Computed values

| formula | space group | case | functional | remark | result |
|---|---|---|---|---|---|
| CuHg2GaTe4 | I-42m, #121 | temperature: 300 | Boltzmann equation in r²SCAN+rVV10 | - | mean relative phonon linewidth at 300 K (dispersion-corrected r2SCAN) 4.0 %; off-diagonal fraction κOD/κL at 300 K (BTE, r2SCAN) 5.90 % |
| WMo3S8 | R3m, #160 | temperature: 300 | Boltzmann equation in r²SCAN+rVV10 | relaxed again to a volume 9% larger than its try's | mean relative phonon linewidth at 300 K (dispersion-corrected r2SCAN) 0.2 %; off-diagonal fraction κOD/κL at 300 K (BTE, r2SCAN) 0.31 % |
| CuCdMnPtO6 | Pmmm, #47 | temperature: 300 | Boltzmann equation in r²SCAN+rVV10 | - | mean relative phonon linewidth at 300 K (dispersion-corrected r2SCAN) 1.0 % |
| WSeS | P-6m2, #187 | temperature: 300 | Boltzmann equation in r²SCAN+rVV10 | - | mean relative phonon linewidth at 300 K (dispersion-corrected r2SCAN) 0.2 %; off-diagonal fraction κOD/κL at 300 K (BTE, r2SCAN) 0.00 % |
| TlSr6Ag3Te14 | P6_3/mcm, #193 | temperature: 300 | Boltzmann equation in r²SCAN+rVV10 | - | mean relative phonon linewidth at 300 K (dispersion-corrected r2SCAN) 4.4 %; off-diagonal share of the phonon thermal conductivity at 300 K (r2SCAN including dispersion interactions) 40 % |
| Cs2SiTe3 | C2/m, #12 | temperature: 300 | Boltzmann equation in r²SCAN+rVV10 | - | mean relative phonon linewidth at 300 K (dispersion-corrected r2SCAN) 9.0 % |
| Ag7Cd3Ga9Te20 | R3, #146 | temperature: 300 | Boltzmann equation in r²SCAN+rVV10 | - | mean relative phonon linewidth at 300 K (dispersion-corrected r2SCAN) 9.6 % |
| BaSr3In5Ga3Ge15 | R3 | temperature: 300 | Boltzmann equation in r²SCAN+rVV10 | - | mean relative phonon linewidth at 300 K (dispersion-corrected r2SCAN) 8.7 % |